Calculated properties

fluorine-passivated Si(100)-2×1 surface with a single F on every dimer atom, Zr atom (in C9H17N2Zr; bonded to 2 N and 5 C, and to 2 F of the surface) of reacted ZrCp(NMe2)3 (split into C9H17FN2Zr (with F from the slab, on F) and C2H6N (on Si)), coverage 0.85 per nm² by HSE06 ΔSCF on r²SCAN+rVV10 geometries (remark: not checked against measurements; other products may be lower; less sure for a transition metal in a compound) -> core-level Zr 3d5/2 binding-energy shift (relative to Zr bonded to 3 N and 5 C in gaseous ZrCp(NMe2)3) 0.98 eV
bare (1̄11) surface of monoclinic ZrO₂, surface Zr atom (bonded to 6 O, and to 2 Br of the adsorbate; 1.3 Å below the adsorbate-free surface's top heavy atom) beside reacted Br2 (split into Br (on Zr) and Br (on O and Zr)), coverage 0.75 per nm² by HSE06 ΔSCF on r²SCAN+rVV10 geometries (remark: its lab check passed, but had no case like this; other products may be lower; less sure for a transition metal in a compound) -> core-level Zr 3d5/2 binding-energy shift (relative to the substrate's own line) 0.03 eV
fluorinated monoclinic HfO₂(1̄11) with a surface F density of 18.3 × 10¹⁴ cm⁻², Zr atom (bonded to 4 Cl, and to 3 F of the surface) of intact adsorbed ZrCl4, coverage 0.76 per nm² by HSE06 ΔSCF on r²SCAN+rVV10 geometries (remark: not checked against measurements; the surface is metastable, as it has a lower form; partly dissociated, with a bond stretched by over 18%; less sure for a transition metal in a compound) -> core-level Zr 3d5/2 binding-energy shift (relative to Zr bonded to 4 Cl in gaseous ZrCl4) -0.43 eV